the Bethe-Salpeter equation for an X-ray absorption spectrum (on r2SCAN's bands) predicts that monoclinic As3 Be2 Ge2 P1 (C2) has a Be K-edge XANES first-peak cross section (BSE) of 3.00 Mb. the Bethe-Salpeter equation for an X-ray absorption spectrum (on r2SCAN's bands) gives CuBe2GaSe4 (I-42m) a Be K-edge XANES first-peak cross section (BSE) of 11.4 Mb.